Computed values

optB88-vdW predicts that the InZnHfSc (110) surface in P4mm, No. 99 (8.9 Å thin film) has a work function of 3.41 eV.